First-principles data

Q: What does HSE06+D3(BJ)//r2SCAN+rVV10 give for an adsorbed silver cluster of 4 atoms on single-layer WSe2 (lowest form found, unreacted with the surface) (remark: the same calculation in r2SCAN+rVV10 missed its lab check)?
A: The average adatom–adatom binding energy per atom of the cluster, isolated-adatom reference (positive = attractive) is 0.84 eV, the E_bind per atom, free-atom reference (positive = stable) is 1.60 eV and the reaction energy for dissociation into adsorbed fragments of 2 and 2 atoms is 1.13 eV.

Q: What does DFT (PBEsol) give for a 4-atom Bi cluster on W(110) (lowest form found, unreacted with the surface) (remark: the same calculation in r2SCAN+rVV10 missed its lab check; a larger cell may hold a lower, longer shape)?
A: The average adatom–adatom binding energy per atom of the cluster, isolated-adatom reference (positive = attractive) is -0.09 eV, the adatom detachment energy (one atom, final state an isolated adatom) is -0.14 eV, the E_bind per atom, free-atom reference (positive = stable) is 4.56 eV and the reaction energy for dissociation into adsorbed fragments of 2 and 2 atoms is -0.18 eV.

Q: What does RPBE give for Sn_5 cluster on the clean distorted cubic TaN(100) surface (lowest form found, unreacted with the surface) (remark: the same calculation in r2SCAN+rVV10 missed its lab check; a soft, vacancy-free slab, unlike the real crystal)?
A: The average adatom–adatom binding energy per atom of the cluster, isolated-adatom reference (positive = attractive) is 0.13 eV, the adatom detachment energy (one atom, final state an isolated adatom) is 0.40 eV, the E_bind per atom, free-atom reference (positive = stable) is 2.79 eV and the reaction energy for dissociation into adsorbed fragments of 3 and 2 atoms is 0.57 eV.

Q: What does r2SCAN+rVV10 give for a 4-atom Pt cluster on bare WC(0001), ending in W (lowest form found, unreacted with the surface) (remark: this method missed its lab check; a larger cell may hold a lower, longer shape)?
A: The average adatom–adatom binding energy per atom of the cluster, isolated-adatom reference (positive = attractive) is 0.11 eV, the adatom detachment energy (one atom, final state an isolated adatom) is 0.20 eV, the energy per metal atom referenced to the bulk phase of the metal is -0.70 eV, the E_bind per atom, free-atom reference (positive = stable) is 6.81 eV and the reaction energy for dissociation into adsorbed fragments of 2 and 2 atoms is 0.36 eV.

Q: What does RPBE give for a 3-atom Mo cluster on TiN(111) terminated by a complete O layer at the positions of the next N layer (lowest form found, unreacted with the surface) (remark: the same calculation in r2SCAN+rVV10 missed its lab check; an idealized termination)?
A: The average adatom–adatom binding energy per atom of the cluster, isolated-adatom reference (positive = attractive) is 0.52 eV, the adatom detachment energy (one atom, final state an isolated adatom) is 1.30 eV, the energy per metal atom referenced to the bulk phase of the metal is 2.62 eV and the E_bind per atom, free-atom reference (positive = stable) is 3.03 eV.

Q: What does DFT (PBEsol) give for a 3-atom Ir cluster on Ru(0001), with a full layer of H in fcc hollows (lowest form found, including any reaction with the surface) (remark: the same calculation in r2SCAN+rVV10 missed its lab check; it reacts with the surface, and a lower structure may well be missing)?
A: The average adatom–adatom binding energy per atom of the cluster, isolated-adatom reference (positive = attractive) is 0.83 eV, the energy per metal atom referenced to the bulk phase of the metal is 1.39 eV and the E_bind per atom, free-atom reference (positive = stable) is 6.98 eV.

Q: What does r2SCAN+rVV10 give for the m-HfO2(-111)-supported Cu_4 cluster (bare support) (lowest form found, unreacted with the surface) (remark: this method missed its lab check)?
A: The average adatom–adatom binding energy per atom of the cluster, isolated-adatom reference (positive = attractive) is 1.05 eV, the adatom detachment energy (one atom, final state an isolated adatom) is 1.69 eV, the energy per metal atom referenced to the bulk phase of the metal is 1.42 eV, the E_bind per atom, free-atom reference (positive = stable) is 2.72 eV and the reaction energy for dissociation into adsorbed fragments of 2 and 2 atoms is 0.89 eV.

Task: estimate the r2SCAN+rVV10 result for a 2-atom Au cluster on Pt(111) (lowest form found, unreacted with the surface) (remark: this method missed its lab check; the program warned about an electronic state).
Answer: average adatom–adatom binding energy per atom of the cluster, isolated-adatom reference (positive = attractive) 0.08 eV, adatom detachment energy (one atom, final state an isolated adatom) 0.17 eV, energy per metal atom referenced to the bulk phase of the metal 0.38 eV and E_bind per atom, free-atom reference (positive = stable) 3.44 eV

Task: estimate the r2SCAN+rVV10 result for an adsorbed molybdenum cluster of 4 atoms on single-layer MoS2 (lowest form found, unreacted with the surface) (remark: this method missed its lab check; rests on an intact structure that is metastable against reacting with the surface).
Answer: average adatom–adatom binding energy per atom of the cluster, isolated-adatom reference (positive = attractive) 1.82 eV, adatom detachment energy (one atom, final state an isolated adatom) 3.04 eV, energy per metal atom referenced to the bulk phase of the metal 3.01 eV, E_bind per atom, free-atom reference (positive = stable) 2.97 eV and reaction energy for dissociation into adsorbed fragments of 2 and 2 atoms 3.65 eV

Q: What does r2SCAN+rVV10 give for Rh3 cluster on Cu(111) (lowest form found, unreacted with the surface) (remark: this method missed its lab check)?
A: The average adatom–adatom binding energy per atom of the cluster, isolated-adatom reference (positive = attractive) is 0.80 eV, the adatom detachment energy (one atom, final state an isolated adatom) is 1.29 eV, the energy per metal atom referenced to the bulk phase of the metal is 1.52 eV and the E_bind per atom, free-atom reference (positive = stable) is 4.27 eV.

Q: What does rev-vdW-DF2 give for 4-atom Sb nucleus on H-terminated Si(111) (1 H per top Si) (lowest form found, unreacted with the surface) (remark: the same calculation in r2SCAN+rVV10 missed its lab check; rests on an intact structure that is metastable against reacting with the surface)?
A: The average adatom–adatom binding energy per atom of the cluster, isolated-adatom reference (positive = attractive) is 2.33 eV, the adatom detachment energy (one atom, final state an isolated adatom) is 3.80 eV and the reaction energy for dissociation into adsorbed fragments of 2 and 2 atoms is 2.95 eV.

Task: estimate the r2SCAN+rVV10 result for Ru3 cluster on Ti(0001) (lowest form found, unreacted with the surface) (remark: this method missed its lab check; the slab's magnetism may be an artefact).
Answer: average adatom–adatom binding energy per atom of the cluster, isolated-adatom reference (positive = attractive) 0.14 eV, adatom detachment energy (one atom, final state an isolated adatom) 0.21 eV, energy per metal atom referenced to the bulk phase of the metal 0.07 eV and E_bind per atom, free-atom reference (positive = stable) 6.60 eV

Q: What does DFT (PBEsol) give for a 3-atom In cluster on single-layer hexagonal BN (lowest form found, unreacted with the surface) (remark: the same calculation in r2SCAN+rVV10 missed its lab check)?
A: The average adatom–adatom binding energy per atom of the cluster, isolated-adatom reference (positive = attractive) is 0.95 eV, the adatom detachment energy (one atom, final state an isolated adatom) is 1.47 eV and the E_bind per atom, free-atom reference (positive = stable) is 1.17 eV.

Q: What does rev-vdW-DF2 give for SiO2(101)-supported Cu_6 (α-cristobalite phase, 2.4 –OSiMe3 and 2.4 –OH per nm² of surface) (lowest form found, unreacted with the surface) (remark: the same calculation in r2SCAN+rVV10 missed its lab check; an atom lies within the surface; may include a change of the surface itself; includes the cost of raising sunken adatoms to the surface)?
A: The average adatom–adatom binding energy per atom of the cluster, isolated-adatom reference (positive = attractive) is 1.62 eV and the adatom detachment energy (one atom, final state an isolated adatom) is 2.45 eV.

Task: estimate the r2SCAN+rVV10 result for a 3-atom Cu cluster on the bare AlN(10-10) surface (lowest form found, unreacted with the surface) (remark: this method missed its lab check).
Answer: average adatom–adatom binding energy per atom of the cluster, isolated-adatom reference (positive = attractive) 0.58 eV, adatom detachment energy (one atom, final state an isolated adatom) 0.94 eV, energy per metal atom referenced to the bulk phase of the metal 1.06 eV and E_bind per atom, free-atom reference (positive = stable) 3.08 eV

Q: What does r2SCAN+rVV10 give for a 3-atom W cluster on Ta(110) (lowest form found, unreacted with the surface) (remark: this method missed its lab check)?
A: The average adatom–adatom binding energy per atom of the cluster, isolated-adatom reference (positive = attractive) is 0.47 eV, the adatom detachment energy (one atom, final state an isolated adatom) is 0.92 eV, the energy per metal atom referenced to the bulk phase of the metal is 1.39 eV and the E_bind per atom, free-atom reference (positive = stable) is 6.96 eV.